DFT results

According to r2SCAN, MnFe<sub>5</sub>CoGe [Pm] has a density of states within about 0.4 eV of the Fermi level of 0.517 states/eV per atom, a spin polarisation near the Fermi level of -22.01 %, a largest spin moment on one atom of 3.259 μB and an energy of mixing from Fe6CoGe and Mn6CoGe in the R-3m structure of 14.34 meV/atom.